formula & case & method & remark & result \\
\hline
reaction of NH$_{2}$OH, via its O atom, with the SiO$_{2}$ cluster model SiF$_{3}$-OSiH$_{3}$ that breaks the Si–O bond in aqueous solution & 3 further explicit waters, etchant at 1 mol/L, associative path & ωB97M-V/C-PCM//B3LYP-D4 & this method missed its lab check; the change with temperature is unreliable & log10(k$_{Eyring}$/s⁻¹) per bond at 80 °C with 1 mol/L etchant 5.8 \\
the aqueous cleavage of the Ge-Si bond of GeH2(SiH3)-SiH3 (a cluster model of SiGe) by water & 2 further explicit waters, in pure water, direct path with no adduct & ωB97M-V/C-PCM//B3LYP-D4 & this method missed its lab check; the change with temperature is unreliable; ωB97M-V's barriers for Ge and SiGe are far above those from measured etch rates & log10 of the reaction rate per bond in 1/s from the Eyring equation for pure water at 80 °C -20.4; log10 of the reaction rate per bond in 1/s from the Eyring equation for pure water at 160 °C -15.6 \\
SiH(SiH$_{3}$)$_{2}$-SiH$_{3}$ + HO$_{2}$⁻ reaction in water (Si–Si bond oxidation, silicon cluster model) & 2 further explicit waters, etchant at 1 mol/L, multistep oxidation & PBE0-D3(BJ)/SMD//B3LYP-D4 & this method missed its lab check; the change with temperature is unreliable & log10(k$_{Eyring}$/s⁻¹) per bond at 80 °C with 1 mol/L etchant 4.0 \\
the aqueous oxidation of the Ge-Ge bond of GeH(GeH3)2-GeH3 (a cluster model of germanium) by H2O2 with HF & 3 further explicit waters, etchant at 1 mol/L, its parts already together, one-step oxidation & ωB97M-V/C-PCM//B3LYP-D4 & this method missed its lab check; the change with temperature is unreliable; B3LYP-D4 and ωB97M-V disagree, so the saddle may be misplaced; probably too high, as this functional overestimates saddles with a long O-O bond; ωB97M-V's barriers for Ge and SiGe are far above those from measured etch rates & common logarithm of the transition-state theory (TST) rate per bond per second with 1 molar pre-associated etchant at 80 °C -12.8 \\
wet-etch step in which H$_{2}$O$_{2}$ cleaves the Ga-N bond of GaCl$_{2}$(H$_{2}$O)-NHGa(OH)$_{2}$(H$_{2}$O), a cluster representing GaN, in water without breaking its own O-O bond & 3 further explicit waters, etchant at 1 mol/L, a path on which the metal first binds the new group & LC-ωPBE-D3(BJ)/SMD//B3LYP-D4 & this method missed its lab check; the change with temperature is unreliable; the metal has fewer neighbors than in many solids, so may react far more easily than its film; the metal may hold too few waters; ωB97M-V's barriers on metals are below measured ones; forms with a further bridge, which can be much lower, were left out & log10(k$_{Eyring}$/s⁻¹) per bond at 80 °C with 1 mol/L etchant -1.7 \\
H$_{3}$O⁺-mediated Hf–O bond hydrolysis in Hf(OH)$_{3}$–OHf(OH)$_{3}$ (HfO$_{2}$ cluster model) in aqueous solution & 2 further explicit waters, etchant at 1 mol/L, hydrolysis & PBE0-D3(BJ)/SMD//B3LYP-D4 & this method missed its lab check; the change with temperature is unreliable; the metal has fewer neighbors than in many solids, so may react far more easily than its film; the metal may hold too few waters; ωB97M-V's barriers on metals are below measured ones; forms with a further bridge, which can be much lower, were left out & log10(k$_{Eyring}$/s⁻¹) per bond at 80 °C with 1 mol/L etchant 5.6; log10(k$_{Eyring}$/s⁻¹) per bond at 160 °C with 1 mol/L etchant 7.0 \\
Si–H bond scission by HF(aq) in the SiH(SiH$_{3}$)$_{2}$–H cluster model of Si & 4 further explicit waters, etchant at 1 mol/L, associative path & PBE0-D3(BJ)/SMD//B3LYP-D4 & this method missed its lab check; the change with temperature is unreliable & log10(k$_{Eyring}$/s⁻¹) per bond at 80 °C with 1 mol/L etchant -0.8 \\
aqueous scission of the Si-C bond in Si(OH)F$_{2}$-CH$_{2}$SiH$_{3}$, modelling SiC or SiCO, by a pair of HF molecules & 3 further explicit waters, etchant at 1 mol/L, its parts already together, associative path & r2SCAN-D4/SMD//B3LYP-D4 & this method missed its lab check; the change with temperature is unreliable; B3LYP-D4 and ωB97M-V disagree, so the saddle may be misplaced & common logarithm of the transition-state theory (TST) rate per bond per second with 1 molar pre-associated etchant at 80 °C -6.5 \\
OH⁻ etching of the B–N bond of B(NH$_{2}$)$_{2}$–NHB(NH$_{2}$)$_{2}$ in water, a cluster representation of boron nitride & 3 further explicit waters, etchant at 1 mol/L, associative path & PBE0-D3(BJ)/SMD//B3LYP-D4 & this method missed its lab check; the change with temperature is unreliable & log10(k$_{Eyring}$/s⁻¹) per bond at 80 °C with 1 mol/L etchant -3.5 \\
the aqueous oxidation of the Si-H bond of Si(SiH3)3-H (a cluster model of silicon) by peracetic acid & 3 further explicit waters, etchant at 1 mol/L, one-step oxidation & ωB97M-V/C-PCM//B3LYP-D4 & this method missed its lab check; the change with temperature is unreliable; another saddle is lower in this method & log10(k$_{Eyring}$/s⁻¹) per bond at 80 °C with 1 mol/L etchant -11.6 \\
reaction of NH$_{2}$OH, via its O atom, with the SnO$_{2}$ cluster model Sn(OH)$_{3}$-OSn(OH)$_{3}$ that breaks the Sn–O bond in aqueous solution & 3 further explicit waters, etchant at 1 mol/L, a path on which the metal first binds the new group & PBE0-D3(BJ)/SMD//B3LYP-D4 & this method missed its lab check; the change with temperature is unreliable; the metal has fewer neighbors than in many solids, so may react far more easily than its film; the metal may hold too few waters; ωB97M-V's barriers on metals are below measured ones; forms with a further bridge, which can be much lower, were left out & log10(k$_{Eyring}$/s⁻¹) per bond at 80 °C with 1 mol/L etchant 7.7 \\
Y–O bond cleavage in Y(OH)F(H$_{2}$O)-OY(OH)$_{2}$(H$_{2}$O) (a cluster model of Y$_{2}$O$_{3}$) by F⁻ in aqueous solution & 3 further explicit waters, etchant at 1 mol/L, a path on which the metal first binds the new group & PBE0-D3(BJ)/SMD//B3LYP-D4 & this method missed its lab check; the change with temperature is unreliable; rough, as its top isn't a saddle; the metal has fewer neighbors than in many solids, so may react far more easily than its film; the metal may hold too few waters; ωB97M-V's barriers on metals are below measured ones; forms with a further bridge, which can be much lower, were left out & log10(k$_{Eyring}$/s⁻¹) per bond at 80 °C with 1 mol/L etchant 8.2 \\
Si-Si bond oxidation of SiF$_{3}$-Si(GeH$_{3}$)$_{3}$ (SiGe cluster model) by HO$_{2}$⁻ in aqueous solution & 3 further explicit waters, etchant at 1 mol/L, multistep oxidation & ωB97M-V/C-PCM//B3LYP-D4 & this method missed its lab check; the change with temperature is unreliable; another path, with a much lower barrier, may be taken instead & log10(k$_{Eyring}$/s⁻¹) per bond at 80 °C with 1 mol/L etchant 7.0 \\
aqueous reaction between HF and SiH(OH)$_{2}$-H that breaks the Si–H bond & 3 further explicit waters, etchant at 1 mol/L, associative path & LC-ωPBE-D3(BJ)/SMD//B3LYP-D4 & this method missed its lab check; the change with temperature is unreliable & log10(k$_{Eyring}$/s⁻¹) per bond at 80 °C with 1 mol/L etchant 1.1 \\
the aqueous cleavage of the Si-Si bond of SiF3-Si(SiH3)(GeH3)2 (a cluster model of SiGe) by F⁻ & 3 further explicit waters, etchant at 1 mol/L, associative path & ωB97M-V/C-PCM//B3LYP-D4 & this method missed its lab check; the change with temperature is unreliable & log10(k$_{Eyring}$/s⁻¹) per bond at 80 °C with 1 mol/L etchant 5.7 \\
the aqueous cleavage of the Ge-Se bond of GeH2(OH)-SeGeH3 (a cluster model of GeSe) by HF & 3 further explicit waters, etchant at 1 mol/L, associative path & r2SCAN-D4/SMD//B3LYP-D4 & this method missed its lab check; the change with temperature is unreliable & log10(k$_{Eyring}$/s⁻¹) per bond at 80 °C with 1 mol/L etchant 2.4 \\